Simulation summary

Q: What does PBEsol on r2SCAN geometries give for the model's only Ti atom bonded to three N in the electrode in a stack of TiN(111)/m-HfO2(001)/TiN(111) stack (remark: atoms' shifts narrowly missed their lab check; one small model of the interface)?
A: The initial-state core-level binding-energy shift (CLS) of Ti 2p relative to the mean for the electrode's interior sites is -0.48 eV.